First-principles data

V_O near the HfSiO₄/Si(001) interface (7.1 Å into the amorphous HfSiO4 from interface 1, the upper (001) face of Si against HfSiO4, at a site bonded to 2 Hf + 1 Si) was studied in hybrid DFT (HSE06) (remark: one site in one model; a metastable level; this method missed its lab check), where its (+1/0) charge transition level above the Si VBM equals 0.15 eV, its E_CBM(Si) − ε(+1/0) equals 0.97 eV, its thermodynamic transition level ε(+1/0) relative to the valence band maximum of amorphous HfSiO₄ equals 3.09 eV and its EC − Et (+1/0, a-HfSiO₄) equals 2.81 eV.
N on Si's site near the interface of SiO2 on Si(001) (1.4 Å into the Si from interface 2, at a site bonded to 4 Si) was studied in DFT (r2SCAN) (remark: one site in one model; the same calculation in HSE06 missed its lab check), where its (0/-1) charge transition level above the Si VBM equals 0.72 eV.